Na2AsInTe4 (P2/m, No. 10); DFT-r2SCAN; calculated density 5.251 g/cc; mean NN distance 3.014 Å; unit-cell parameter a 7.302 Å; b-axis length 4.270 Å; c lattice constant 7.960 Å; β (conventional cell) 108.1 deg
CsLiTa2O6 (Pmm2); DFT-PBEsol; calculated density 7.494 g/cc; mean NN distance 2.026 Å; unit-cell parameter a 4.009 Å; b-axis length 7.983 Å; average Cs-site bond length (12 nearest neighbors) 2.919 Å
Na4Au2PSb (Amm2); DFT-r2SCAN; calculated density 5.621 g/cc; mean NN distance 2.756 Å; unit-cell parameter a 5.780 Å; b-axis length 8.977 Å; c lattice constant 7.271 Å; average Au-site bond length (4 nearest neighbors) 2.715 Å
HGaO2 (Cmc21, No. 36); r²SCAN+rVV10; calculated density 4.888 g/cc; mean NN distance 1.480 Å; unit-cell parameter a 2.977 Å; b-axis length 12.15 Å; c lattice constant 3.859 Å; average Ga-site bond length (6 nearest neighbors) 1.985 Å; vs experiment: HGaO2 (phase not stated): density 5.23 g/cm³ (orthorhombic)
GaInS2 (R3m, No. 160); r²SCAN+D3(BJ); calculated density 4.325 g/cc; mean NN distance 2.428 Å; unit-cell parameter a 3.719 Å; c lattice constant 47.82 Å; average S-site bond length (3 nearest neighbors) 2.428 Å
Zr6AlN (R-3); DFT-r2SCAN; calculated density 6.104 g/cc; mean NN distance 2.355 Å; unit-cell parameter a 8.494 Å; c lattice constant 7.685 Å; average N-site bond length (6 nearest neighbors) 2.249 Å
Pt2CaGe2 (I4/mmm, No. 139); DFT-r2SCAN; calculated density 10.08 g/cc; mean NN distance 2.666 Å; unit-cell parameter a 4.342 Å; c lattice constant 10.05 Å; average Pt-site bond length (4 nearest neighbors) 2.502 Å
Cd5S2Se3 (I-4m2, No. 119); DFT-r2SCAN; calculated density 5.228 g/cc; mean NN distance 2.595 Å; unit-cell parameter a 4.267 Å; c lattice constant 30.11 Å; average Cd-site bond length (4 nearest neighbors) 2.612 Å
NiPd4 (Immm, No. 71); DFT-r2SCAN; calculated density 11.27 g/cc; mean NN distance 2.660 Å; unit-cell parameter a 2.741 Å; b-axis length 3.816 Å; c lattice constant 13.64 Å; average Pd-site bond length (12 nearest neighbors) 2.729 Å
InS (indium monosulfide) (P63/mmc, No. 194); HSE06+D3; calculated density 4.542 g/cc; mean NN distance 2.515 Å; unit-cell parameter a 3.872 Å; c lattice constant 16.54 Å; average In-site bond length (4 nearest neighbors) 2.585 Å; vs experiment: InS (orthorhombic, Pnnm): density 5.2 g/cm³ (298 K)
W2ZrS2Se4 (P-3m1, No. 164); r²SCAN+rVV10; calculated density 7.345 g/cc; mean NN distance 2.533 Å; unit-cell parameter a 3.463 Å; c lattice constant 18.26 Å; average W-site bond length (6 nearest neighbors) 2.505 Å
AuCuGa2Se4 (I-4); DFT-r2SCAN; calculated density 6.421 g/cc; mean NN distance 2.446 Å; unit-cell parameter a 5.748 Å; c lattice constant 11.20 Å; average Ga-site bond length (4 nearest neighbors) 2.436 Å
Ga2AlW6C3 (Cm, No. 8); DFT-r2SCAN; calculated density 13.89 g/cc; mean NN distance 2.290 Å; β (conventional cell) 103.7 deg; mean separation ⟨d⟩ between gallium and its 12 closest neighbors 2.846 Å; mean separation ⟨d⟩ between aluminum and its 12 closest neighbors 2.848 Å
TiMgCs2Te4 (I-42m, No. 121); DFT-r2SCAN; calculated density 4.477 g/cc; mean NN distance 2.914 Å; unit-cell parameter a 9.305 Å; c lattice constant 7.269 Å; average Ti-site bond length (4 nearest neighbors) 2.640 Å
GaPd2Mg (P4/mmm, No. 123); DFT-r2SCAN; calculated density 8.431 g/cc; mean NN distance 2.664 Å; unit-cell parameter a 3.090 Å; c lattice constant 6.332 Å; average Ga-site bond length (12 nearest neighbors) 2.783 Å
Zn2Pt4Sc2PrLa (C222, No. 21); DFT-PBEsol; calculated density 10.63 g/cc; mean NN distance 2.755 Å; unit-cell parameter a 5.693 Å; b-axis length 12.34 Å; c lattice constant 5.696 Å; mean separation ⟨d⟩ between lanthanum and its 8 closest neighbors 3.148 Å